{"compound": "Ba2Mg6Si2Ge", "space_group": "Ima2", "method": "r2SCAN meta-GGA", "density ρ [g cm⁻³]": 3.190, "mean NN distance [Å]": 2.872, "unit-cell parameter a [Å]": 9.219, "b-axis lattice constant [Å]": 14.66, "unit cell dimension c [Å]": 8.461}
{"compound": "Mg2ZrNi4Ge", "space_group": "P4/mmm", "method": "r2SCAN meta-GGA", "density ρ [g cm⁻³]": 6.689, "mean NN distance [Å]": 2.588, "unit-cell parameter a [Å]": 4.250, "unit cell dimension c [Å]": 6.148, "average nearest-neighbor distance at the 14-coordinate Ni site [Å]": 2.797}
{"compound": "W2N", "space_group": "P42/mnm", "experimental value": "W2N (cubic, Fm-3m): density 17.7 g/cm³", "method": "r2SCAN meta-GGA", "density ρ [g cm⁻³]": 16.95, "mean NN distance [Å]": 2.014, "unit-cell parameter a [Å]": 5.122, "unit cell dimension c [Å]": 2.850, "average nearest-neighbor distance at the 3-coordinate W site [Å]": 2.104}
{"compound": "PdNi2Zr5", "space_group": "P-4m2, tetragonal", "method": "r2SCAN meta-GGA", "density ρ [g cm⁻³]": 7.720, "mean NN distance [Å]": 2.681, "unit-cell parameter a [Å]": 5.289, "unit cell dimension c [Å]": 5.227, "average nearest-neighbor distance at the 2-coordinate Pd site [Å]": 2.614}
{"compound": "Hg7Cu", "space_group": "I4/mmm", "method": "DFT (PBEsol)", "density ρ [g cm⁻³]": 14.43, "mean NN distance [Å]": 3.018, "unit-cell parameter a [Å]": 4.312, "unit cell dimension c [Å]": 18.16, "average nearest-neighbor distance at the 12-coordinate Hg site [Å]": 3.117}
{"compound": "HgPbBeSe3", "space_group": "Cm, monoclinic", "method": "HSE06 hybrid DFT", "density ρ [g cm⁻³]": 6.677, "mean NN distance [Å]": 2.420, "unit-cell parameter a [Å]": 13.72, "b-axis lattice constant [Å]": 4.039, "unit cell dimension c [Å]": 6.328, "β angle of the conventional unit cell [degrees]": 111.9}
{"compound": "RhMn5", "space_group": "P4/mmm, tetragonal", "method": "r2SCAN meta-GGA", "density ρ [g cm⁻³]": 6.848, "mean NN distance [Å]": 2.675, "unit-cell parameter a [Å]": 3.128, "unit cell dimension c [Å]": 9.357, "mean first-shell distance ⟨R⟩ for the Mn site [Å]": 2.832}
{"compound": "BaCdSb2", "space_group": "P4/nmm", "experimental value": "BaCdSb2 (SrZnBi2 type, I4/mmm): density 6.56 g/cm³ (single crystal, X-ray density, X-ray diffraction)", "method": "r2SCAN meta-GGA", "density ρ [g cm⁻³]": 6.292, "mean NN distance [Å]": 3.178, "unit-cell parameter a [Å]": 4.575, "unit cell dimension c [Å]": 12.44, "average nearest-neighbor distance at the 4-coordinate Cd site [Å]": 2.938}